formula; system; functional; remark; ΔE_rxn (species adsorbed separately) [eV]
reaction Ru(chd)(CO)3* + O* → Ru(CO)3* + cyclo[CH(O)CH2CH2CHCHCH]* on Ru(10-15); chd: 1,3-cyclohexadiene; RPBE//rev-vdW-DF2; this method puts whole depositions too far uphill; -0.34